DFT results

substitutional Ru at the Al site of the Σ5 (310)[001] symmetric tilt grain boundary in CsCl-type RuAl (replacing Al at a distance of 2.0 Å from the grain-boundary plane, 0.84 nm² per antisite atom) was studied in r2SCAN meta-GGA (remark: not checked against measurements), where its solute segregation energy, referenced to a substitutional site in bulk RuAl (negative values favour segregation) equals 0.30 eV.